Simulation summary

## Bi2Ge3Se6 in C2/m
r2SCAN+D4 results
atomic volume: 26.5 A^3/atom

## Cs2TiI6 in Fm-3m
r²SCAN results
atomic volume: 43.9 A^3/atom

## Zn3Te2Se in I-4m2
HSE06 results
atomic volume: 27.0 A^3/atom

## BaYScSn2Se in Pmmn, no spin
r2SCAN+rVV10 results
atomic volume: 28.5 A^3/atom

## Pt5Bi2Sb4 in P-3m1
r2SCAN+D4 results
atomic volume: 22.4 A^3/atom

## Ba6Sn5O16 in I4/mmm
r²SCAN results
atomic volume: 14.7 A^3/atom

## ScMn2Fe4Sn6 in Cmmm
r²SCAN results
atomic volume: 17.5 A^3/atom

## ordered Na0.5Li0.5Pt2Al4 in R-3m
r²SCAN results
atomic volume: 16.8 A^3/atom

## La2Co2Al in C2/c
r²SCAN results
atomic volume: 20.9 A^3/atom

## TaMnCo2Sb2 in P-4m2
r²SCAN results
atomic volume: 17.1 A^3/atom

## RhTc2O6 in P4_2/mnm, no spin
r²SCAN results
atomic volume: 10.7 A^3/atom

## Li4SrCa3Al4N8 in P1
r²SCAN results
atomic volume: 11.7 A^3/atom

## LiAlC in R-3m
r²SCAN results
atomic volume: 10.3 A^3/atom

## ScCoRu in P4_122
r²SCAN results
atomic volume: 15.0 A^3/atom

## AgTeO3 in P2_1/m
r²SCAN results
atomic volume: 13.8 A^3/atom

## NiGa2O4 in P4_122
HSE06 results
atomic volume: 10.1 A^3/atom

## LiMgZn2AlSe5 in P3m1
r²SCAN results
atomic volume: 22.8 A^3/atom

## KBiO3 in R-3c
HSE06 results
atomic volume: 17.1 A^3/atom

## RbCu2PaS4 in C2/m
HSE06 results
atomic volume: 24.6 A^3/atom

## Nb10Ge7 in P-31m
r²SCAN results
atomic volume: 16.7 A^3/atom

## Rh2ZnGa in Fm-3m
r²SCAN results
atomic volume: 13.3 A^3/atom

## ThCu2As2 in Pnma
r2SCAN+rVV10 results
atomic volume: 18.5 A^3/atom

## TiV4O12 in P2_13
r²SCAN results
atomic volume: 15.7 A^3/atom

## CsCaAlTe3 in Cmcm
r2SCAN+rVV10 results
atomic volume: 37.3 A^3/atom

## Ca2IrSi in R3m
r2SCAN+rVV10 results
atomic volume: 27.5 A^3/atom

## Ta2MoBAs in Cmcm
r2SCAN+rVV10 results
atomic volume: 14.6 A^3/atom

## Lu2Mg2Ga2HfGeO12 in Ibca
HSEsol results
atomic volume: 11.3 A^3/atom

## Tl2ThBr6 in P21/c
r2SCAN+rVV10 results
atomic volume: 35.6 A^3/atom

## Cu3GaS4 in I-42m
r²SCAN results
atomic volume: 17.9 A^3/atom

## AlHfTaO6 in P42nm
r²SCAN results
atomic volume: 11.0 A^3/atom

## CaYMgTaO6 in Pc
r²SCAN results
atomic volume: 11.8 A^3/atom

## Hg2(SH)SCl in P21/m
HSE06+D3 results
atomic volume: 22.7 A^3/atom